Computed values

We ran GW (G0W0@PBE) on hexagonal ordered AlTe0.5Se0.5 in P-6m2 and found that its calculated band gap E_g is 1.55 eV.